Computed values

KLi2As (R-3m), on the lattice of KLi2P; r²SCAN0; theoretical bandgap 1.93 eV
rhombohedral GeSi$_6$C (R3m, no. 160), external pressure of 15 GPa; MS1; theoretical bandgap 0.00 eV
cubic strontium aluminum niobate (Fm$\bar{3}$m, no. 225); r²SCAN+D3(BJ)-ATM; theoretical bandgap 3.51 eV
cubic trilithium arsenide (Pm$\bar{3}$n, no. 223); revTPSS; theoretical bandgap 1.01 eV
trigonal CdSr$_2$Cl$_6$ (P$\bar{3}$1m, no. 162), external pressure of 1.5 GPa; r²SCAN+D3(BJ); theoretical bandgap 4.51 eV
α-Sn (Fd-3m), -1% biaxial strain in the (111) plane; HSE06 hybrid DFT; theoretical bandgap 0.00 eV [expt.: unstrained Sn (α, Fd-3m): band gap 0.0 eV (300 K)]
orthorhombic PtK$_2$Se$_2$ (Cmc2$_1$, no. 36), lattice parameters set to K$_2$PtS$_2$ values; PBE0-1/3+SOC; theoretical bandgap 3.57 eV
monoclinic NbTaIn$_2$O$_8$ (P2, no. 3); RS-DDH; theoretical bandgap 5.45 eV